Computed values

According to r2SCAN, NiAl (Pm3̄m) (shear plane (110), shear direction [001], remaining stresses zero) has a strain energy at 1.4% shear strain of 0.9 meV/atom, a strain energy at 3.5% shear strain of 5.9 meV/atom, a strain energy at 7% shear strain of 23.4 meV/atom, a strain energy at 10.5% shear strain of 51.6 meV/atom, a strain energy at 14% shear strain of 88.6 meV/atom and a strain energy at 17.5% shear strain of 132.0 meV/atom.
At the HSE06 level, W_{Hf} in HfZrO₄ (Pc) (total spin moment of 1 μB in the +1 charge state and 2 μB in the 0 charge state) (remark: the host also self-traps holes; such energies were too low in their lab check) shows a vertical luminescence energy for valence-band hole capture, initial defect charge 0 of 2.51 eV and an optical ionization energy (vertical) for hole detrapping from charge +1 of 4.39 eV.
At the B2GP-PLYP-D3(BJ)//ωB97X-D3(BJ) level, the gas-phase electron-impact dissociative ionization BF(OH)₂ + e⁻ → OH⁺ + BF(OH) + 2e⁻ (remark: not checked against measurements) shows a thermochemical threshold at 0 K of 19.21 eV.
At the LAK on r²SCAN geometries level, an O atom (bonded to 1 In and 3 Zn at 1.96 to 2.20 Å) in InGaZnO₄ (amorphous, quench rate = 3 K/ps) (quenched structure 7, no defects) (remark: such values missed their lab check; a learned potential made the glass) shows a ¹⁷O quadrupole coupling C_Q (eQV_zz/h) of -1.84 MHz.
At the r²SCAN+rVV10 level, Sn-doped tetragonal Hf₀.₅Zr₀.₅O₂ (P42/nmc) with 12.5% of the cation sites substituted (stress-free, Hf₁₄Zr₁₄Sn₄O₆₄ SQS supercell, one configuration) shows an effective coordination number (ECN) of Sn of 5.7, a d_mean(Sn), bond length of 2.065 Å, an effective coordination number (ECN) of Hf of 6.4, a d_mean(Hf), bond length of 2.128 Å, an effective coordination number (ECN) of Zr of 6.4 and a d_mean(Zr), bond length of 2.139 Å.
At the HSE06//r²SCAN+rVV10 level, the removal of one surface atom as PCl3(g) on initially clean InP(110) with 6.1 adsorbed HCl molecules per nm² (periodic surface cell, 1.47 nm² in area) (remark: not checked against measurements; a rebuilt layer, which a real surface needn't reach; an upper bound) shows a lowest-energy removal cost among the sites examined, any ligands taken off the surface of 3.83 eV.
At the RPBE//rev-vdW-DF2 level, CH₃C(C)C(CH₂)O(a) → CH₃C(C)C(CH)O(a) + H(a) on the Ru(0001) facet shows a reaction barrier measured from the adsorbed reactant of 0.77 eV.
According to scalar-relativistic Hartree-Fock, the isolated neutral Mn–Cu diatomic system (most stable electronic state found, E = 0 for the dissociated atoms) (remark: not checked against measurements) has a V(r = 1.2 Å) of 36.69 eV, a V(r = 1.3 Å) of 24.20 eV, a V(r = 1.4 Å) of 16.10 eV, a V(r = 1.5 Å) of 10.90 eV, a V(r = 1.6 Å) of 7.463 eV and a V(r = 1.8 Å) of 3.498 eV.